Task: estimate the HSE06 on r²SCAN geometries result for an O atom (bonded to 2 In and 1 Ga; 3.52 Å from the defect) at interstitial H (charge +1; as a hydroxyl; nearest metals Zn at 2.4 Å, Ga at 2.4 Å, In at 2.4 Å, Ga at 2.8 Å and In at 2.8 Å) in a-InGaZnO (In:Ga:Zn = 1:2:1) (remark: such values missed their lab check; a learned potential made the glass).
Answer: C_Q(¹⁷O) 3.67 MHz

Task: estimate the ωB97M-V//ωB97X-D3(BJ) result for the gas-phase dissociative ionization e⁻ + ZnEt(NMe2) → ZnEt⁺ + NMe2 + 2 e⁻ (remark: not checked against measurements).
Answer: reaction threshold energy from thermochemistry at 0 K 9.87 eV

Q: What does TASK give for a Si dangling bond (backed by one Ge, one O and one Si) with added S near the interface of HfO2/SiO2 on Si0.75Ge0.25(001) strained to Si (0.6 Å into the Si0.75Ge0.25 from interface 1, the upper (001) face of Si0.75Ge0.25 against SiO2) (remark: one site in one model; a lower structure may be missing; the passivant also bonds to other atoms; the defect moves or rebonds away from this site; the same calculation in HSE06 missed its lab check)?
A: The E(+1/-1) − EV, with EV of Si0.75Ge0.25 is 0.08 eV.

Task: estimate the HSE06 (relaxed in HSE06) result for interstitial molecular O2 in amorphous indium zinc oxide (In:Zn = 1:1) (at a site beside a void where it rests at charge 0 as a triplet O2 molecule, with O bonded to In at 2.60 Å, and O bonded to Zn at 2.29 Å, Zn at 2.40 Å) (remark: a learned potential made the glass; not checked against measurements, and a related check on crystals missed; one site in one model; includes a lasting rearrangement of the glass).
Answer: (1−/0) thermodynamic transition level below the conduction band edge 0.88 eV and (2−/1−) thermodynamic transition level below the conduction band edge 0.05 eV

Task: estimate the ωB97M-V//PBE0-D3(BJ) result for gaseous Fe(iPr-fmd)3 (iPr-fmd: N,N'-diisopropylformamidinato) (remark: a ground state's spin is unsure).
Answer: energy of the doublet relative to the sextet 23.6 kJ/mol and energy of the quartet relative to the sextet 53.1 kJ/mol

Task: estimate the optB88-vdW//rev-vdW-DF2 result for the decomposition of surface-bound Al(CH3)2Cl to surface-bound Al(CH3)Cl and CH3 on aluminum-terminated Al3Ta(110) (remark: the same calculation in rev-vdW-DF2 missed its lab check; the saddle has no imaginary mode on a rigid slab).
Answer: barrier height from the adsorbed reactant to the transition state 0.45 eV and Ea,app (from the gas-phase reactant) -1.03 eV

Q: What does r²SCAN + one-dimensional multiphonon theory with HSE06 coupling give for N on the Ga site in GaN (net spin 0 μB at charge +2 and 1 μB at charge +1, in a metastable form at charge +1) (remark: depends on where the coupling is taken; such values missed their lab check badly, and real capture can be far faster)?
A: The direct MPE hole capture cross section at 300 K (initial charge +1) is 3.3e-16 cm².

Task: estimate the B3LYP-D4/C-PCM with no outer waters result for [Ga(C2H3O2)2(H2O)4]+ in water (octahedral, singlet, ligand bound by 2 carboxyl O; ligand, in any protonation state: acetate).
Answer: bond length r(Ga–O) to the ligand's carboxyl group 1.941 Å, minimum Ga–O(H2O) bond distance 2.011 Å and longest Ga–water bond distance 2.056 Å

Task: estimate the r²SCAN+rVV10 result for a regular Si-O bond near the interface of HfO2/SiO2 on Si(001) (1.7 Å into the amorphous SiO2 from interface 1, the upper (001) face of Si against SiO2, total charge 0, reaction: among the atoms of Si-O + H2O, a step that breaks Hf-O and O-H and forms O-H and Si-O) (remark: one path at one site in one model; a more direct path may be much lower; not checked against measurements).
Answer: forward reaction barrier 3.01 eV and activation energy of the reverse reaction 0.63 eV

Task: estimate the r²SCAN+rVV10 result for monolayer In2Se3 with the α-In2Se3-type structure (in a form with sixfold metals and the middle anion moved along a lattice vector, on its own relaxed lattice) (remark: not checked against measurements).
Answer: relative energy with respect to the polar structure -14.39 meV per 5-atom cell

Q: What does transition-state theory on rev-vdW-DF2//r²SCAN+rVV10 give for bis(cyclopentadienyl)dimethylhafnium adsorbed on a full inhibitor layer of (dimethylamino)trimethylsilane (bound by SiMe3(NMe2) + H* → SiC3H9* + C2H7N; 2.5 per nm²), less one molecule per cell, on OH-terminated amorphous HfO2 (6.7 OH nm⁻²) (1.19 nm² cell, gas at 10 Pa) (remark: not checked against measurements; one patch of a glass that a learned potential made; with estimated vibrations)?
A: The log10(equilibrium coverage) of the molecularly adsorbed species at 250 °C, as a fraction of sites and with reactions neglected is -6.4.

Q: What does rev-vdW-DF2 give for SiBr2N(CH3)2 on tetragonal WSi2(112) with Si termination?
A: The minimum adsorbate–surface N–Si distance is 1.94 Å, the minimum adsorbate–surface Si–W distance is 2.50 Å, the nearest-neighbor distance from adsorbate Si to surface Si is 2.64 Å, the C-N bond length of the adsorbed species is 1.49 Å, the N-Si bond length of the adsorbed species is 1.93 Å and the maximum Si-Br bond length within the adsorbate is 2.33 Å.

Q: What does harmonic transition-state theory on rev-vdW-DF2 give for the reaction Ru(Me-amd)2* + H* → Ru(Me-amd)* + HMe-amd* on Ru(10-15) (HMe-amd: N,N'-dimethylacetamidine, Me-amd: N,N'-dimethylacetamidinate) (remark: this method missed its lab check on barriers; the barrier may be far too high, as the path may not begin at the reactant's lowest pose)?
A: The 200 °C forward rate constant per site at unit coverages, log10(k/s⁻¹) is -2.1, the 300 °C forward rate constant per site at unit coverages, log10(k/s⁻¹) is 0.7 and the 400 °C forward rate constant per site at unit coverages, log10(k/s⁻¹) is 2.6.

Task: estimate the transition-state theory on r²SCAN+rVV10 result for the reaction Ti(NMe2)4 → Ti(NMe2)3* + NMe2* (Ti(NMe2)4 = tetrakis(dimethylamido)titanium) on amorphous TiO2 with 4.1 OH per nm² (1.46 nm² cell, gas at 10 Pa) (remark: this method missed its lab check on sticking probabilities; a higher saddle may lie on the way; one patch of a glass that a learned potential made; the product can fall back, so it assumes a further step that takes 1 s; with estimated vibrations).
Answer: log10 of the net rate per site in s⁻¹ at 150 °C, for this reaction in the absence of competing ones -0.9, log10 of the net rate per site in s⁻¹ at 250 °C, for this reaction in the absence of competing ones -3.8, log10 of the net rate per site in s⁻¹ at 350 °C, for this reaction in the absence of competing ones -6.4 and log10 of the net rate per site in s⁻¹ at 450 °C, for this reaction in the absence of competing ones -8.3

Q: What does r²SCAN give for interstitial molecular N2 in amorphous gallium zinc oxide (Ga:Zn = 1:1) (at a site beside a void where it rests at charge 0 as an N2 molecule, with N bonded to no metal, and N bonded to no metal, Fermi level at the conduction band minimum, against N2 gas) (remark: a learned potential made the glass; not checked against measurements; without dispersion; one site in one model)?
A: The formation energy at charge 0 is 1.08 eV.

Q: What does HSE06 + Boltzmann transport with a constant mean free path give for Rh5B4 in P6_3/mmc, #194 (r2SCAN structure) (remark: the same calculation in r2SCAN missed its lab check)?
A: The apparent carrier conc. n_Hall at 295 K (from magnitude of avg. RH) is 2.44 ×10²² cm⁻³ and the μH/λ at 295 K (mean free path λ in nm) is 1.62 cm² V⁻¹ s⁻¹.

Task: estimate the r²SCAN+rVV10 on r²SCAN geometries result for an Ag atom dissolved interstitially in amorphous Na2Si2O5 (charge +2, Fermi level at mid-gap, mean over cells' lowest sites) (remark: not checked against measurements; a learned potential made the glass).
Answer: solution energy with respect to elemental bulk Ag 3.73 eV and E_sol (ref. free Ag atom) 0.56 eV

Q: What does ωB97M-V//ωB97X-D3(BJ) give for gaseous P(OMe)2 (name: dimethoxophosphorus) (remark: not checked against measurements)?
A: The ionization energy without geometry relaxation is 7.45 eV, the adiabatic ionization energy (AIE) is 6.36 eV, the E(neutral) − E(anion) with both at the neutral equilibrium geometry is 0.26 eV, the adiabatic electron affinity is 0.58 eV and the negative-ion vertical detachment energy is 0.82 eV.

Q: What does r²SCAN+rVV10 give for polar o-HfO2 with 18.8% of the cations replaced by Sc and 4.69% of the O sites left vacant as compensation (stress-free, one quasi-random Hf26Sc6O61 cell) (remark: the polar phase is strongly distorted; a more distorted form of the stress-free polar phase is lower)?
A: The volume per cation is 32.93 Å³ and the mean displacement of the anions along the polar axis from the cubic fluorite positions is 0.194 Å.

Task: estimate the HSE06 ΔSCF on r²SCAN+rVV10 geometries result for an N atom (bonded to 2 C and Mo) of intact adsorbed Mo(NMe2)4 on amorphous Al2O3 with 7.2 OH per nm² (coverage 0.90 per nm²) (remark: not checked against measurements; one small patch, and a learned potential made the glass; the surface is metastable, as it has a lower form; at best metastable, as a reacted form is lower).
Answer: core-level N 1s binding-energy shift (relative to N bonded to 2 C and Mo in gaseous Mo(NMe2)4) 0.88 eV

Q: What does r²SCAN give for tetragonal (P42/nmc) HfO2 with Gd on 3.12% of the cation sites and Ta on 3.12% of the cation sites (stress-free, one quasi-random Hf30GdTaO64 cell) (remark: the same calculation in r2SCAN+rVV10 missed its lab check; the tetragonal cell is distorted, and is tetragonal only on average; the cell is held, and may deform if free; linear only in small fields)?
A: The εr^S (static, mean) is 57.7, the smallest principal component of the clamped static dielectric tensor is 18.5, the ε2^S (static, ε1^S ≤ ε2^S ≤ ε3^S, principal values) is 58.5 and the greatest principal value of the static relative permittivity tensor at zero strain change is 96.1.

Task: estimate the DD-PBE0 result for one H2O molecule incorporated in a-InGaZnO4 (intact or as two OH groups) (mean over sites beside voids, Fermi level at the conduction band minimum, against water vapour) (remark: a learned potential made the glass; not checked against measurements, and a related check on crystals missed; without dispersion).
Answer: formation energy (charge 0, as two hydroxyls) -0.87 eV and formation energy (charge 0, as a whole molecule) -0.52 eV

Task: estimate the RPBE ΔSCF on r²SCAN+rVV10 geometries result for a C atom (bonded to 3 H and C; one of 2 alike) of intact adsorbed SiMe3(NEt2) on clean Mo(110) (coverage 0.89 per nm²) (remark: its lab check passed, but had no case like this; the hole is probably overscreened in this small cell; a charge-transfer final state, so the main line may lie higher).
Answer: binding energy Eb of the carbon 1s level with respect to the Fermi energy after calibration to one experimental line 285.55 eV

Task: estimate the ωB97M-V/SMD//B3LYP-D4 result for the neutral hydrolysis of the Si-N bond in the silicon oxynitride cluster model Si(OSiH3)2(OH)-NHSiH3 in water (3 further explicit waters, in pure water, associative path) (remark: this method missed its lab check; in ωB97M-V/SMD it lies below a neighboring minimum, so is no barrier from that side).
Answer: ΔG of TS2 vs. separated reactants (H transfer, 25 °C) 78.7 kJ mol⁻¹, ΔG‡ for H transfer via TS3 measured from the separated reactants at 25 °C 78.8 kJ mol⁻¹ and ΔG(isolated reactants → Si–N cleavage TS4) at 25 °C 22.1 kJ mol⁻¹

Q: What does r²SCAN-D4//PBE0-D3(BJ) give for the gas-phase reaction BMe2(OSiMe3) → BMe2 + OSiMe3 (remark: not checked against measurements)?
A: The reaction enthalpy for bond cleavage at 298 K is 588.1 kJ mol⁻¹.

Task: estimate the r²SCAN+rVV10 result for the etch step (*O)3Si(OH) + HF(g) → (*O)2SiF(OH) + *OH (HF breaking the Si-O back bond, with a neighbouring group of the surface as the proton's relay) on silanol-terminated alpha-cristobalite SiO2 (101) surface, 4.9 OH nm⁻², all single silanols (1.63 nm² cell).
Answer: zero-point energy correction to the activation barrier, relative to the adsorbed state -0.04 eV, ΔZPE of the transition state relative to the separated reactants 0.05 eV, change in zero-point energy on adsorption, before reaction 0.09 eV and zero-point contribution to the reaction energy, referenced to the separated reactants and taken to the product 0.09 eV

Q: What does HSE06 give for O vacancy with added N near the amorphous Al2O3/amorphous InGa3Zn2O8 interface (4.9 Å into the amorphous InGa3Zn2O8 from interface 1) (remark: one site in one model)?
A: The net magnetic moment (spin only) in charge state +3 is 0.00 μ_B, the nearest-neighbour distance of the N atom (N–O), q = +3 is 1.201 Å and the IAO charge of the N atom, charge state +3 is -0.07 e.

Task: estimate the r²SCAN+rVV10 result for a free-standing (001) film of 6 cation layers cut from monoclinic (P21/c) Hf0.5Zr0.5O2 (Hf and Zr in alternate planes, at +3% biaxial strain, bare) (remark: not checked against measurements; the k-mesh can miss a band edge).
Answer: ionization energy averaged over both surfaces 7.12 eV, depth of the conduction band minimum below the vacuum level, averaged over both faces 3.05 eV and computed band gap (counting any surface states) 4.06 eV

Q: What does ωB97M-V/SMD//B3LYP-D4 with no outer waters and a literature proton hydration energy give for [Ga(C6H5O2)(H2O)4]²⁺(aq) ⇌ [Ga(C6H4O2)(H2O)4]⁺(aq) + H⁺(aq) (ligand, in any protonation state: catecholate) (remark: this method missed its lab check; the method's mean absolute error on like measurements is 4.1 log units)?
A: The acidity constant pK_a at 25 °C is -5.8 and the standard Gibbs energy of reaction (ΔrG°) at 25 °C is -33.1 kJ mol⁻¹.

Task: estimate the r²SCAN result for CaCu5-type YCu5 in P6/mmm (r2SCAN structure).
Answer: mean Fermi velocity vF 7.13 ×10⁵ m/s

Q: What does rev-vdW-DF2 give for the reaction CH3CH2CH2C* → CH3CH2CHC* + H* on Rh(111)?
A: The C–H distance in the transition state, breaking bond is 1.59 Å, the imaginary frequency of the transition state (magnitude, rigid slab) is 831 cm-1, the Bader charge on the adsorbate in the transition state (net) is -0.20 e and the zero-point energy correction to the forward activation energy is -0.14 eV.

Q: What does r²SCAN+rVV10 give for the reaction [CH3O]* + Hf(NMe2)4 → NMe2* + [CH3O]Hf(NMe2)3 (Hf(NMe2)4 = tetrakis(dimethylamido)hafnium) at a full inhibitor layer of trimethoxy(propyl)silane (bound by Si(nPr)(OMe)3 → SiC5H13O2* + CH3O*; 1.7 per nm²), less one molecule per cell, on bare TiN(100) surface (1.78 nm² cell) (remark: not checked against measurements; in the adsorbed product the ligand only bridges to the surface)?
A: The final-state energy with products adsorbed, relative to reactants at infinite separation is -1.32 eV.